DFT-HSE06 predicts that CsKNa₁₀As₄ (#12) (remark: doubtful: it includes the strain energy of another functional's geometry) has an E_mix (ref. CsNa₅As₂ and KNa₅As₂, both Immm) of 2.536 meV atom⁻¹.